First-principles data

Be2ZnTe3 [Cc] was studied in r²SCAN+rVV10, where its atomic volume equals 24.2 Å³/atom.

The (100) surface of In1 Sc1 Zr1 [I4mm] (8.2-Å-thick slab) was studied in DFT-PBEsol, where its surface energy γ equals 1.63 J/m2.

The (11-20) surface of B4 Ni1 [R-3m] (10.1-Å-thick slab) was studied in vdW-DF3-opt2, where its N(E) within ~0.2 eV of EF equals 0.229 states/eV per atom.

Copper at the tin position (Cu_{Sn}) in CdI2-type tin diselenide (sublattice concentration 1/9) was studied in rVV10 (remark: doubtful: it relaxed to a cell whose proportions differ from the given one's by over 8%), where its total magnetic moment per cell equals 0.750 Bohr magnetons and its maximum local spin moment equals 0.132 Bohr magnetons.